Q: What does PBEsol give for a neutral In antisite on the Ga site (site 2 of 2) in indium gallium arsenide InGa<sub>5</sub>As<sub>6</sub> in P31m (36-atom cell, from the pure elements)?
A: The E<sub>form</sub> is 0.5 eV.

Task: estimate the r²SCAN result for a neutral Sb antisite on the P site in Al<sub>2</sub>PSb in P3m1 (36-atom cell, from the pure elements).
Answer: E<sub>form</sub> 0.7 eV